Calculated properties

formula, space group, case, theory, remark, result
Mn6Al11Tl, P-1, far pair, PET-OMat-S (machine-learned potential), not the ground state, pair association energy (negative favors association) -0.091 eV
triclinic Mg₂V₂O₇ (magnesium pyrovanadate), "P1̄, #2", "As on the O site (As_O) (site 2 of 7), 3.57% As doping", r2SCAN meta-GGA, -, average distance from the dopant atom to the nearest neighboring atom 1.780 Å; ΔV/V (per-atom volumes) 1.615 %